PBEsol run on B2 AlY(110) surface, film thickness 12.6 Å finished: work function = 3.54 eV
r2SCAN run on VTaN(11-20) surface [P3m1], film thickness 7.5 Å finished: work function = 3.65 eV
HSE06 run on CuIrTi₄, thin film exposing the (110) face, thickness ≈ 8 Å, Ag substituted for the outermost Cu (remark: doubtful) finished: work function = 4.14 eV
PBEsol run on Zn₂Ni₃Zr(10-10) surface [P-3m1], film thickness 3.6 Å finished: work function = 3.55 eV
r2SCAN+D3(BJ)-ATM run on In₄Pd₂YLa(010) surface [Amm2], film thickness 9.1 Å finished: work function = 3.88 eV
PBEsol run on CaO₄Cl₂, neutral vacancy on the calcium sublattice in a sheet, 28 atoms per supercell finished: work function = 4.61 eV
LDA run on Pt3Te8 [R-3], (0001) surface, 3.6 Å film finished: work function = 4.28 eV
HSEsol run on ZnAgSc₄(110) surface [P4/mmm], film thickness 4.6 Å (remark: doubtful: the differences between the cells may be largely numerical noise or rounding) finished: work function = 3.18 eV
rVV10 run on NbTe₂ (niobium(IV) telluride) [P6₃/mmc], freestanding sheet, 1L finished: work function = 4.75 eV
BLYP run on IrNi3Se8, neutral Se vacancy (next to 3 Ni) in a sheet, 36-atom cell (remark: doubtful) finished: work function = 4.97 eV
HSE06 run on AuCa₆Sb₂(10-10) surface [P-62m], film thickness 14.2 Å (remark: doubtful) finished: work function = 2.72 eV
PBEsol run on Ga₄Ca₃Si₂, thin film exposing the (110) face, slab thickness of about 8 Å, indexed in the ordered cell, Ca atoms nearest the surface replaced with Sr finished: work function = 3.64 eV
PBEsol run on ZnRh, thin film exposing the (110) face, thickness ≈ 10 Å, Ag substituted for the outermost Rh finished: work function = 4.77 eV
HSE06 run on Al₄Ni₂CoIr(100) surface [I4mm], film thickness 6.0 Å finished: work function = 4.93 eV
r2SCAN run on Al₂Cu₂Ni, thin film exposing the (010) face, film thickness ca. 7 Å, Miller indices {001} in the underlying tetragonal lattice, Sn substitution at the outermost Al positions finished: work function = 4.46 eV
LDA run on Cu₃Ni(110) surface [P4/mmm], film thickness 8.8 Å finished: work function = 5.07 eV
r2SCAN run on Sn₄Cu₂Pd(10-11) surface [R-3m], film thickness 3.7 Å finished: work function = 4.56 eV
PBEsol run on AgPt₈(100) surface [I4/mmm], film thickness 5.0 Å finished: work function = 5.65 eV
rev-vdW-DF2 run on SnNbS₄ [C2/m], freestanding sheet, 1L finished: work function = 5.87 eV
r2SCAN run on TiMgN₂(10-10) surface [R-3m], film thickness 4.3 Å finished: work function = 3.95 eV
PBEsol run on Ni₂HfAs₂(11-20) surface [P-3m1], film thickness 7.9 Å finished: work function = 4.60 eV
HSEsol run on NbTa₂TiC₄(110) surface [P4mm], film thickness 4.4 Å (remark: doubtful) finished: work function = 3.39 eV
v2-sregTM run on BiAu(110) surface [Fm-3m], film thickness 18.6 Å finished: work function = 4.47 eV
AM05 run on Rh₂MoTi₃(10-10) surface [P-3m1], film thickness 11.3 Å finished: work function = 3.17 eV